Computed values

individual Cr atom on the (100) surface of W by r²SCAN+rVV10 (remark: functionals disagree on its spin; the slab's magnetism may be an artefact) → ΔE for adatom–surface atom exchange 0.120 eV